Computed values

[r²SCAN] ordered Hf0.5Zr0.5O2 (Pc), C substitutional on O, polar orthorhombic, layer-by-layer Hf/Zr ordering on (001), defect charge +2, O site (nearest neighbors: 2 Hf at 2.12–2.24 Å, 2 Zr at 2.15–2.26 Å) (remark: such values missed their lab check): initial-state ΔEB(O 1s), defective minus perfect crystal, for a single atom 2.0 Å from the defect centre (lower signed value of 2 site types there) = 1.86 eV, initial-state O 1s core-level shift (CLS, binding-energy scale) from pristine bulk for one atom in the shell 2.0 Å from the defect center, higher in value of the shell's 2 site classes = 1.95 eV, initial-state ΔEB(O 1s), defective minus perfect crystal, for a single atom 2.6 Å from the defect centre (lower signed value of 2 site types there) = 0.17 eV, initial-state O 1s core-level shift (CLS, binding-energy scale) from pristine bulk for one atom in the shell 2.6 Å from the defect center, higher in value of the shell's 2 site classes = 0.36 eV, O 1s binding energy shift relative to defect-free bulk in the initial-state approximation (single atom 2.7 Å from the defect centre) = 0.49 eV, O 1s binding energy shift relative to defect-free bulk in the initial-state approximation (single atom 2.8 Å from the defect centre) = 0.19 eV
[r²SCAN] alpha-quartz SiO2 (P3221), S on O's site next to S on O's site, charge 0 (remark: such values missed their lab check): initial-state ΔEB(O 1s), defective minus perfect crystal, for a single atom 2.5 Å from the defect centre (lower signed value of 2 site types there) = 0.07 eV, initial-state O 1s core-level shift (CLS, binding-energy scale) from pristine bulk for one atom in the shell 2.5 Å from the defect center, higher in value of the shell's 2 site classes = 0.15 eV, O 1s binding energy shift relative to defect-free bulk in the initial-state approximation (single atom 2.6 Å from the defect centre) = 0.07 eV, O 1s binding energy shift relative to defect-free bulk in the initial-state approximation (single atom 3.2 Å from the defect centre) = 0.04 eV, initial-state ΔEB(O 1s), defective minus perfect crystal, for a single atom 3.3 Å from the defect centre (lower signed value of 2 site types there) = -0.08 eV, initial-state O 1s core-level shift (CLS, binding-energy scale) from pristine bulk for one atom in the shell 3.3 Å from the defect center, higher in value of the shell's 2 site classes = -0.02 eV
[r²SCAN] baddeleyite-type HfO2, interstitial N atom, q = +1 (remark: such values missed their lab check): initial-state ΔEB(O 1s), defective minus perfect crystal, for a single atom 1.5 Å from the defect centre (lower signed value of 2 site types there) = 2.35 eV, initial-state O 1s core-level shift (CLS, binding-energy scale) from pristine bulk for one atom in the shell 1.5 Å from the defect center, higher in value of the shell's 2 site classes = 2.41 eV, O 1s binding energy shift relative to defect-free bulk in the initial-state approximation (single atom 2.4 Å from the defect centre) = 0.22 eV, O 1s binding energy shift relative to defect-free bulk in the initial-state approximation (single atom 2.5 Å from the defect centre) = 0.09 eV, O 1s binding energy shift relative to defect-free bulk in the initial-state approximation (single atom 2.7 Å from the defect centre) = 0.10 eV, O 1s binding energy shift relative to defect-free bulk in the initial-state approximation (single atom 2.8 Å from the defect centre) = 0.21 eV
[r²SCAN] monoclinic ZrO2 (P21/c), C substitutional on O adjacent to a Si substitutional on Zr, q = -2, 4-fold coordinated O site, host O–Zr bond lengths 2.15–2.27 Å (remark: such values missed their lab check): O 1s binding energy shift relative to defect-free bulk in the initial-state approximation (single atom 2.0 Å from the defect centre) = -0.17 eV, O 1s binding energy shift relative to defect-free bulk in the initial-state approximation (single atom 2.2 Å from the defect centre) = 0.02 eV, O 1s binding energy shift relative to defect-free bulk in the initial-state approximation (single atom 2.5 Å from the defect centre) = 0.05 eV, O 1s binding energy shift relative to defect-free bulk in the initial-state approximation (single atom 2.7 Å from the defect centre) = -0.93 eV, O 1s binding energy shift relative to defect-free bulk in the initial-state approximation (single atom 2.8 Å from the defect centre) = -0.94 eV, initial-state ΔEB(O 1s), defective minus perfect crystal, for a single atom 3.2 Å from the defect centre (lower signed value of 2 site types there) = -0.91 eV
[r²SCAN] InGaZnO4 (P2/m), Hf substitutional on In adjacent to interstitial O, Ga and Zn in ordered rows, defect charge +1, In site: In–O 2.17–2.23 Å (×6), and O site: O–Ga 1.94 Å (×1), O–In 2.21–2.23 Å (×3) (remark: such values missed their lab check): O 1s binding energy shift relative to defect-free bulk in the initial-state approximation (single atom 3.3 Å from the defect centre) = 0.38 eV, O 1s ΔBE (initial state, defective minus perfect crystal, 2-atom average at 3.9 Å from the defect center) = 0.18 eV, O 1s binding energy shift relative to defect-free bulk in the initial-state approximation (single atom 5.9 Å from the defect centre) = 0.68 eV, O 1s binding energy shift relative to defect-free bulk in the initial-state approximation (single atom 6.0 Å from the defect centre) = 0.68 eV, O 1s binding energy shift relative to defect-free bulk in the initial-state approximation (single atom 6.1 Å from the defect centre) = 0.71 eV
[r²SCAN] α-Al2O3, interstitial Ni atom, q = 0 (remark: such values missed their lab check): initial-state ΔEB(O 1s), defective minus perfect crystal, for a single atom 1.8 Å from the defect centre (lower signed value of 2 site types there) = 0.00 eV, initial-state O 1s core-level shift (CLS, binding-energy scale) from pristine bulk for one atom in the shell 1.8 Å from the defect center, higher in value of the shell's 2 site classes = 0.41 eV, O 1s ΔBE (initial state, defective minus perfect crystal, 2-atom average at 2.2 Å from the defect center) = 0.09 eV, O 1s binding energy shift relative to defect-free bulk in the initial-state approximation (single atom 2.6 Å from the defect centre) = 0.07 eV, initial-state ΔEB(O 1s), defective minus perfect crystal, for a single atom 2.7 Å from the defect centre (lower signed value of 2 site types there) = -0.03 eV, initial-state O 1s core-level shift (CLS, binding-energy scale) from pristine bulk for one atom in the shell 2.7 Å from the defect center, higher in value of the shell's 2 site classes = 0.07 eV
[r²SCAN] monoclinic Ga2O3, F substitutional on O adjacent to a N substitutional on O, O site (3 × Ga, 1.84–1.94 Å) + O site (4 × Ga, 1.87–2.07 Å), q = 0 (remark: such values missed their lab check): O 1s ΔBE (initial state, defective minus perfect crystal, 2-atom average at 2.5 Å from the defect center) = -0.27 eV, O 1s ΔBE (initial state, defective minus perfect crystal, 2-atom average at 2.6 Å from the defect center) = -0.02 eV, initial-state chemical shift of the oxygen 1s binding energy with respect to the defect-free host, averaged over 2 atoms 3.8 Å from the defect centre (3rd of 3 environments at that distance in descending order of value) = -0.14 eV, initial-state ΔEB(O 1s) w.r.t. perfect crystal (one atom at r = 3.8 Å from defect center, 2nd highest value of 3 site types at this r) = 0.00 eV, initial-state O 1s core-level binding energy shift relative to pristine bulk, averaged over 2 atoms at 3.8 Å from the defect center (highest value among 3 inequivalent site types at that distance) = 0.23 eV, O 1s binding energy shift relative to defect-free bulk in the initial-state approximation (single atom 4.4 Å from the defect centre) = 0.20 eV